First-principles data

When manganese replacing aluminum at a Σ5 (210)[001] symmetrical tilt boundary in CsCl-structured NiAl (number of solute atoms per unit GB area = 1.36 nm⁻²) is calculated with r²SCAN (remark: not checked against measurements), the segregation energy from the same sort of site in bulk NiAl (negative if bound) (most stable site) is -0.38 eV.